Calculated properties

Crystal & Symmetry & Theory & Remark & Compression modulus [GPa] \\
\hline
La4 O1 & Pm-3m & PET-OMAD-S (machine-learned potential) & - & 66 \\
CaAl2S4 (calcium thioaluminate) & R-3m & MACE-MPA-0+D3(BJ) (machine-learned potential) & - & 37 \\
Cd5 Se5 Sn1 Te1 & P3m1 & GGA-PBEsol & - & 66 \\
Pt2CuIn & I4/mmm & GGA-PBEsol & - & 198 \\
InAl2P2N & Imm2 & GGA-PBEsol & - & 100 \\
B1 Ga1 In4 P6 & C222 & PET-OMat-S (machine-learned potential) & - & 70 \\
ordered ZrS1.25Te0.75 & P3m1 & rVV10 & - & 34 \\
Ag6 Al1 Ba2 Ga3 & P-6m2 & r²SCAN & - & 59 \\
B8 Mg1 Ta3 & P6/mmm & SevenNet-0 (machine-learned potential) & - & 279 \\
Ge2 Hf1 Ta2 Zr1 & I4mm & PET-OMAD-S (machine-learned potential) & - & 147 \\
La1 O1 P1 Zn1 & R-3m & GGA-PBEsol & - & 101 \\
Cd6Se3Te2S & P31m & PET-MAD-S 1.6 (machine-learned potential) & - & 45 \\
In1 Nb1 Zr1 & I4mm & PET-OMat-S (machine-learned potential) & doubtful: the cell is unstable against strain in DFT & 108 \\
OsGaCl6 & R-3m & PET-OMat-S (machine-learned potential) & not the ground state & 5 \\
Ge2 Se3 Sn2 Te1 & Pm & rVV10 & - & 26 \\
Fr1 Te2 Y1 & P63/mmc & PET-MAD-S 1.6 (machine-learned potential) & - & 27 \\
Al4 Pt1 Rh3 & Pmmm & PET-OMat-S (machine-learned potential) & - & 187 \\
ordered ZrIn0.5Ga0.5 & P4/mmm & GGA-PBEsol & - & 110 \\
Nb2 Sc1 Si2 & P4/mbm & GGA-PBEsol & - & 168 \\
TiMo2Al & F-43m & MACE-MPA-0 (machine-learned potential) & - & 180 \\
Cd5 S2 Se2 Te1 & R3m & PET-MAD-S 1.6 (machine-learned potential) & - & 67 \\
Mo2 N1 Ta1 & C2/m & MACE-MPA-0 (machine-learned potential) & - & 254 \\
C3 Nb1 Ta4 V1 & P3m1 & GGA-PBEsol & - & 256 \\
Hf2 K1 La1 O6 & P4/mmm & GGA-PBEsol & - & 176 \\